Computed values

Compound  Space group  Functional  Result  measured
Rb2O2  Immm  r2SCAN shifted to the HSE06 gap  refractive index extrapolated to infinite wavelength 1.61; high-frequency dielectric constant 2.58; optical constant n at 589 nm 1.63; long-wavelength birefringence 0.118; birefringence value (Δn) at λ = 589 nm 0.128; Vd 32  -
ordered Hg₀.₂₅Cd₀.₇₅Te  P-43m  r2SCAN+rVV10 shifted to the HSE06 gap  refractive index extrapolated to infinite wavelength 2.86; high-frequency dielectric constant 8.18; optical constant n at 589 nm 3.19; E_onset (direct absorption, α = 1/μm) 1.15 eV; calculated blueshift of the absorption onset from the bandgap 0.03 eV; E_onset (direct absorption, α = 10/μm) 2.34 eV  -
Te1 Zn1  Pmmn  r2SCAN+rVV10 shifted to the HSE06 gap  refractive index extrapolated to infinite wavelength 2.72; high-frequency dielectric constant 7.40; optical constant n at 589 nm 3.04; long-wavelength birefringence 0.133; birefringence value (Δn) at λ = 589 nm 0.201; E_onset (direct absorption, α = 1/μm) 2.48 eV  Te1 Zn1 (F-43m): electronic permittivity = 7.3 (optical dielectric constant); Te1 Zn1 (cubic, F-43m): refractive index = 2.99 (at 633 nm)
Ca(ClO4)2·4H2O  P-1  r2SCAN+rVV10 shifted to the HSE06 gap  refractive index extrapolated to infinite wavelength 1.55; high-frequency dielectric constant 2.40; optical constant n at 589 nm 1.56; long-wavelength birefringence 0.019; birefringence value (Δn) at λ = 589 nm 0.018; Vd 80  -
Mn3 Ni1 O8  R-3m  r2SCAN+U+rVV10 shifted to the HSE06 gap  refractive index extrapolated to infinite wavelength 2.58; high-frequency dielectric constant 6.65; optical constant n at 589 nm 2.79; long-wavelength birefringence 0.556; birefringence value (Δn) at λ = 589 nm 0.654; E_onset (direct absorption, α = 1/μm) 2.69 eV  -
F6 Fr2 Na1 Sb1  Fm-3m  r2SCAN shifted to the HSE06 gap+SOC  refractive index extrapolated to infinite wavelength 1.67; high-frequency dielectric constant 2.77; optical constant n at 589 nm 1.69; Vd 35; E_onset (direct absorption, α = 1/μm) 5.51 eV; calculated blueshift of the absorption onset from the bandgap 0.37 eV  -
Ni1 O6 Sr2 Ti1  Fm-3m  r2SCAN+U shifted to the HSE06 gap  refractive index extrapolated to infinite wavelength 2.76; high-frequency dielectric constant 7.60; optical constant n at 589 nm 4.14; E_onset (direct absorption, α = 1/μm) 2.06 eV; calculated blueshift of the absorption onset from the bandgap 0.44 eV; E_onset (direct absorption, α = 10/μm) 2.12 eV  -
InTeSe  P21/c  r2SCAN+rVV10 shifted to the HSE06 gap  refractive index extrapolated to infinite wavelength 3.58; high-frequency dielectric constant 12.8; optical constant n at 589 nm 4.66; long-wavelength birefringence 1.155; birefringence value (Δn) at λ = 589 nm 2.166; E_onset (direct absorption, α = 1/μm) 1.53 eV  -